{"formula": "diffusion of the Ni self-interstitial in bulk Pnma NiSi", "xc": "DFT (PBEsol)", "remark": "the same calculation in r2SCAN missed its lab check; a path might leave an antisite behind", "migration barrier [eV]": 2.02}
{"formula": "amorphous In-Ga-Zn-O (In:Ga:Zn = 1:3:6)", "case": "Zn atom (bonded to 4 O; 3.85 Å from the defect) at an O vacancy holding two H (charge +2; as one H on metal and a hydroxyl; the missing O was bonded to 2 Ga and 1 Zn; nearest metals Ga at 1.8 Å, Ga at 1.9 Å, Zn at 2.6 Å, Zn at 3.2 Å and Ga at 3.4 Å)", "xc": "LAK on r2SCAN geometries", "remark": "such values missed their lab check; a learned potential made the glass", "quadrupole coupling C_Q of ⁶⁷Zn [MHz]": 16.2}
{"formula": "polar orthorhombic ZrO2 (space group Pca2_1) with 3.12% of the cations replaced by Si and 3.12% by Ti", "case": "fully relaxed Zr30SiTiO64 supercell, one special quasi-random structure", "xc": "r2SCAN+rVV10", "remark": "not checked against measurements; the polar phase is strongly distorted", "mean optical permittivity": 5.02}
{"formula": "AlMe2(OiPr) adsorbed on amorphous Al2O3 with 7.2 F per nm²", "case": "coverage 0.90 per nm², intact", "xc": "r2SCAN+rVV10", "remark": "one small patch, and a learned potential made the glass; the surface is metastable, as it has a lower form; a bond of the surface opens", "deformation energy of the surface [eV]": 1.61, "deformation energy of the adsorbate [eV]": 1.07, "interaction energy of the deformed adsorbate and surface [eV]": -5.48, "nonlocal dispersion term of the adsorption energy [eV]": -0.44}
{"formula": "hydroxylated m-HfO2(-111) surface with terminal OH, bridging OH and H2O coverages of 2.3, 2.3 and 2.3 nm⁻²", "case": "surface O atom (bonded to H and 3 Hf; donating an H bond to S; 1.3 Å below the adsorbate-free surface's top heavy atom) beside reacted H2S (split into SH (on Hf) and H (on O)), coverage = 0.76/nm2", "xc": "r2SCAN ΔSCF on r2SCAN+rVV10 geometries", "remark": "its lab check passed, but had no case like this; other products may be lower", "core-level O 1s binding energy (from the vacuum level of the adsorbate-free surface, calibrated to one measured line) [eV]": 536.13, "core-level O 1s binding-energy shift (relative to the substrate's own line) [eV]": 1.39, "initial-state part of the O 1s shift (relative to the substrate's own line) [eV]": 0.81, "final-state (screening) part of the O 1s shift (relative to the substrate's own line) [eV]": 0.58}
{"formula": "InP", "sg": "F-43m", "case": "ordered alloy with N on 1 of 8 P sites, neutral In8P7N cell of symmetry F-43m, in shear on (111) along [11-2], other stresses relaxed", "xc": "DFT (r2SCAN)", "strain normal to the plane (at 1.4% shear strain) [%]": 0.0, "strain normal to the plane (at 3.5% shear strain) [%]": 0.0, "strain normal to the plane (at 7% shear strain) [%]": 0.0, "strain normal to the plane (at 10.5% shear strain) [%]": 0.0, "strain normal to the plane (at 14% shear strain) [%]": -0.1, "strain normal to the plane (at 17.5% shear strain) [%]": -0.3}
{"formula": "isolated Pb atom on free-standing monolayer h-BN with a tetravacancy (one N and its 3 neighbours removed) whose 6 rim sites are occupied by O", "case": "landing site, 68 atoms in the sheet supercell", "xc": "HSE06+rVV10 on r2SCAN+rVV10 geometries", "highest filled level relative to the vacuum (on the atom's side) [eV]": -3.72, "lowest empty level relative to the vacuum (on the atom's side) [eV]": -2.14}
{"formula": "PtSi (platinum silicide)", "sg": "Pnma", "case": "N at a vacancy of Pt near Pt on Si's site", "xc": "DFT (PBEsol)", "remark": "not checked against measurements; the crystal distorts easily, so it may depend on the cell; may not be converged with the cell's size; may depend on the cell's size", "formation energy relative to that of off-center N on Si's site [eV]": -1.27}
{"formula": "amorphous InGaZnO4 surface with an OH density of 6.9 nm⁻²", "case": "reaction O-MoF5* + H2O → O-MoF4(OH)* + HF (co-reactant's ligand exchange; following O-H* + MoF6 → O-MoF5* + HF; the grafted Mo is bonded to one O and one OH of the surface), in-plane supercell area 1.16 nm²", "xc": "r2SCAN+rVV10", "remark": "one patch of a glass that a learned potential made; the saddle may be that of another motion", "zero-point correction to the activation barrier (from the adsorbed state) [eV]": -0.03, "zero-point correction to the transition-state energy (relative to the separated reactants) [eV]": 0.07}
{"formula": "cubic Sc2O3", "sg": "Ia-3", "case": "Al on Sc's site next to N on O's site, charge +4, C1 symmetry, local vibrational mode: the highest of 6 found about its light atoms", "xc": "DFT (r2SCAN)", "remark": "its lab check passed, but had no case like this", "harmonic wavenumber [cm-1]": 1258, "harmonic wavenumber (¹⁵N in place of ¹⁴N at the defect's N) [cm-1]": 1232}
{"formula": "phosphorus at the coincidence-lattice interface between Ru(0001) and the N-terminated (0001) face of WC-type TaN", "case": "Γ = 1/1.01 atoms/nm², 16:13 interface supercell, twisted by 13.9°, TaN lattice strained 2.2% and 2.2%", "xc": "RPBE", "remark": "the same calculation in r2SCAN missed its lab check; an idealized interface, with no sites tried inside the TaN; the fracture surfaces are metastable", "Rice-Wang change in the work of separation per solute atom (negative if embrittling) (solute on the Ru fracture surface) [eV]": -1.40}
{"formula": "α-cristobalite SiO2(101) surface with 4.9 single silanol groups per nm²", "case": "gain peak (mostly the antisymmetric Si-O stretch of O bonded to two Si) in the infrared difference spectrum (after less before, reacting groups only, field normal to the surface, 20 cm-1 line width) of the step O-H* + SiMe3(NEt2) → O-SiMe2(NEt2)* + CH4, 1.6 nm² per periodic cell", "xc": "r2SCAN+rVV10", "remark": "such values missed their lab check in r2SCAN+rVV10; the product may have lower forms", "harmonic wavenumber [cm-1]": 1111}